According to ωB97X-D3(BJ), the reactant complex of the gas-phase ligand exchange Ru(EtCp)(dmpd) + AlCl3 → Ru(EtCp)Cl + Al(dmpd)Cl2 (singlet; dmpd: 2,4-dimethylpentadienyl) has an Al-C bond distance (bond that forms during the reaction) of 2.64 angstrom and a Mayer bond index of the Al-C bond that the reaction creates of 0.28.

At the ωB97X-D3(BJ) level, the transition state of the gas-phase ligand exchange Rh(CH2CHCH2)3 + Al(N(CH3)2)3 → Rh(CH2CHCH2)2(N(CH3)2) + Al(CH2CHCH2)(N(CH3)2)2 (singlet path, step 1 of 2) shows an Al-C bond distance (bond that forms during the reaction) of 2.68 angstrom and a Mayer bond index of the Al-C bond that the reaction creates of 0.35.

At the ωB97X-D3(BJ) level, the product complex of the gas-phase ligand exchange Ir(CH2CHCHCH2)Cp + Al(CH3)3 → Ir(CH2CHCHCH2)(CH3) + Al(CH3)2Cp (singlet) shows an Al-C bond distance (bond that forms during the reaction) of 2.19 angstrom and a Mayer bond index of the Al-C bond that the reaction creates of 0.72.